Simulation summary

## ordered Sc0.5In0.25Al0.25N [Pm], [010] axis strained uniaxially by -2%
hybrid DFT (HSE06) results
theoretical smallest direct gap: 3.133 eV

## In6PSb5 [C222]
PBE0 results
theoretical band gap: 0.91 eV